Computed values

## NiNb (space group P21/m)
PBEsol results
remark: without LO-TO splitting
highest Γ-point phonon frequency: 253 1/cm

## ZrGaAl (space group Pmma)
HSE06 results
remark: without LO-TO splitting
highest Γ-point phonon frequency: 460 1/cm

## PdIn (space group Pm-3m), +0.75% uniaxial strain along [111]
LDA+SOC results
remark: without LO-TO splitting
highest Γ-point phonon frequency: 153 1/cm

## CaAlF6 (space group Fm-3m), +1.5% strain along [111], no Poisson relaxation
PBEsol results
remark: without LO-TO splitting
highest Γ-point phonon frequency: 569 1/cm

## KLiSn2Br6 (space group R3)
r2SCAN+D3(BJ)-ATM results
remark: without LO-TO splitting
highest Γ-point phonon frequency: 189 1/cm

## Zr3S4Te2 (space group P-3m1)
r2SCAN+rVV10 results
remark: without LO-TO splitting
highest Γ-point phonon frequency: 322 1/cm

## BaMgAu2 (space group R-3m)
HSE03 results
remark: without LO-TO splitting
highest Γ-point phonon frequency: 240 1/cm

## Zn3Hg2Te5 (space group R3m)
Stillinger-Weber (force field) results
remark: without LO-TO splitting
highest Γ-point phonon frequency: 270 1/cm

## CdZn3STe3 (space group R3m)
r²SCAN results
remark: without LO-TO splitting
highest Γ-point phonon frequency: 256 1/cm

## Cu2CdPbS2Te2 (space group Fmm2), at 2 GPa
MACE-MPA-0 (machine-learned potential) results
remark: without LO-TO splitting
highest Γ-point phonon frequency: 271 1/cm

## Cd2GeSiAs4 (space group I-4)
PET-OMAD-S (machine-learned potential) results
remark: without LO-TO splitting
highest Γ-point phonon frequency: 369 1/cm

## pyrochlore Lu2V2O7, [110] axis strained uniaxially by -1.2%
MACE-MPA-0 (machine-learned potential) results
remark: without LO-TO splitting
highest Γ-point phonon frequency: 663 1/cm